First-principles data

formula	space group	functional	adsorption energy of CO calculated with the RPBE functional [eV]
(001) TiRh3Al2 surface	P4/nmm	RPBE	-0.78